Compound & Method & Carbon–carbon distance in the transition structure (bond being broken) [angstrom] & abs(ν$_{imag}$) at the TS, rigid slab [1/cm] & q$_{Bader}$(ads) at the TS [e] & ZPE(TS) − ZPE(reactant state) [eV] \\
\hline
reaction C2H6* → 2 CH3* on Si-terminated C54-TiSi2(111) & rev-vdW-DF2 & 2.33 & 714 & -0.29 & -0.16 \\
CH$_3$C(CH)O(ads) → CH$_3$CO(ads) + CH(ads) on W(110) & rev-vdW-DF2 & 1.93 & 357 & -1.63 & -0.05 \\